According to GW (G0W0 from PBE), InAlPSb in Pmm2 (-0.75% biaxial strain in the (010) plane) has a calculated lowest direct band-gap energy E_dir of 0.683 eV.
According to r2SCAN meta-GGA, monoclinic HfS4Zr in P2_1/m has a calculated VBM–CBM gap of 1.38 eV.